Calculated properties

When triclinic CaGe2O5 (+2% equibiaxial strain in (100), other strain components zero) is calculated with PET-OMat-S (machine-learned potential), the energy relative to the unstrained cell is 8.811 meV/atom and the mean in-plane stress, positive in tension is 5.718 GPa.
When Sn3Ge2Si (P3m1) is calculated with DFT (PBEsol), the density of states within about 0.2 eV of the Fermi level is 0.025 states/eV per atom, the shear modulus (Hill average) is 33.43 GPa, the Young's modulus (Hill average) is 83.52 GPa, the elastic constant C11 is 105.2 GPa, the elastic constant C12 is 33.53 GPa and the elastic constant C13 is 27.79 GPa.
We ran HISS on MnGa (Cmcm) (+3.6% shear strain between [100] and [010]) (remark: without LO-TO splitting) and found that its top optical phonon is 222 cm-1.
When cadmium diarsenide (I4122) (uniaxially strained by +1.6% along [001]) is calculated with HSE06 hybrid DFT, the theoretical smallest direct gap is 1.416 eV, the energy relative to the unstrained cell is 1.409 meV/atom and the uniaxial stress, positive in tension is 1.088 GPa.
We ran r2SCAN meta-GGA on CsHgInBr6 (P312) and found that its lowest optical phonon at the zone centre (negative if imaginary) is 29.01 cm⁻¹, its mean electronic relative permittivity is 3.135 and its long-wavelength refractive index (mean over directions) is 1.770.
When Si3C (P3m1) (at 20 GPa) is calculated with r2SCAN meta-GGA (remark: doubtful: the cell's symmetry or starting geometry may have kept it from a lower structure), the density is 3.387 g/cm³, the mean distance to the nearest neighbour is 1.927 Å, the shortest distance from Si to its first shell of neighbours is 1.784 Å, the longest distance from Si to its first shell of neighbours is 2.460 Å and the change in volume is -19.82 %.
We ran MACE-MPA-0 (machine-learned potential) on ordered CsSnP0.5Sb0.5 (P3m1) and found that its energy of formation is -0.32 eV/atom.
When ZnGa2SiAs3P (Cm) is calculated with HSE06 hybrid DFT, the volume is 21.6 Å³/atom.